Formula & Space group & System & Method & Remark & Result \\
\hline
MoSi2 & I4/mmm & brittle cleavage along a (001) sheet of Al solutes occupying Mo lattice sites, C11b, Al areal density 2.44 atoms/nm², i.e. 1 per 4 primitive cells of the cleavage plane, no net charge, cleavage between layers separated by 1.33 Å, symmetric Si termination & PBEsol on rescaled r2SCAN geometries & not checked against measurements & change in the relaxed work of separation per Al atom (its segregation energy from the crystal to the new surface, negative if it embrittles) -1.77 eV; relative change in the relaxed work of separation (from the pure crystal's) -13.2 %; relaxed work of separation (both faces together) 4.58 J/m² \\
Ru & P63/mmc & cleavage through a sheet of Al on Ru sites in the (0001) plane, 15.79 Al per nm² or 1 per primitive cell of the plane, neutral cell, cut between atomic planes 2.13 Å apart & PBEsol on rescaled r2SCAN geometries & the same calculation in r2SCAN missed its lab check & change in the relaxed work of separation per Al atom (its segregation energy from the crystal to the new surface, negative if it embrittles) -0.32 eV; relative change in the relaxed work of separation (from the pure crystal's) -13.6 % \\